[DFT (r2SCAN)] orthorhombic Ir2Si (Pnma): thermal pressure coefficient along the a axis at 300 K = 6.8 MPa/K, thermal pressure coefficient along the b axis at 300 K = 6.1 MPa/K, c-axis thermal pressure coefficient at 300 K = 5.8 MPa/K
[DFT (r2SCAN)] LiAsSe2 (Cc): largest longitudinal component of the piezoelectric stress tensor in any direction = 0.40 C m⁻², largest longitudinal piezoelectric charge coefficient = 13.4 pC/N, largest shear piezoelectric strain coefficient = 23.6 pC/N, magnitude of the hydrostatic piezoelectric strain constant = 6.8 pC/N, piezoelectric voltage constant g33 maximized over crystal orientation = 97.5 mV m/N, largest squared electromechanical coupling coefficient for thickness vibration = 3.0 %
[r2SCAN+U] monoclinic FeSiO3 (iron(II) metasilicate) (C2/c): minimum Si–O interatomic distance = 1.61 angstrom, minimum Fe–O interatomic distance = 1.98 angstrom
[r2SCAN+U] ramsdellite manganese(IV) oxide (Pnma), at a temperature of 300 K: lattice thermal conductivity along the a axis = 44 W/m-K, κL along b = 110 W/m-K, lattice thermal conductivity κl in the c direction = 39 W/m-K [experiment: MnO2 (phase not stated): thermal conductivity 7.234 W/(m K) (298 K)]
[DFT (r2SCAN)] tetragonal ordered Ba0.5Sr0.5ZnF4 (I-4): frequency of the highest phonon mode = 502 cm⁻¹, ωLO,max at Γ = 502 cm⁻¹, phonon band center = 221 cm⁻¹, first-moment Debye temperature = 425 K, width of the largest phonon bandgap = 77 cm⁻¹, vibrational zero-point energy = 41.2 meV per atom
[DFT (r2SCAN)] TaMnCoGa (F-43m), at 600 K: 50% thermal conductivity accumulation frequency at 100 nm grain size = 107 cm⁻¹, 90% thermal conductivity accumulation frequency at 100 nm grain size = 210 cm⁻¹
[r2SCAN+rVV10] tetragonal Ca3SnSe4 (P4/mmm), at a temperature of 600 K: CV per unit volume = 1.57 MJ/(m³ K)
[DFT (r2SCAN)] cubic Laves phase ZrZn2: zirconium phonon band centre = 147 cm⁻¹, zinc phonon band centre = 153 cm⁻¹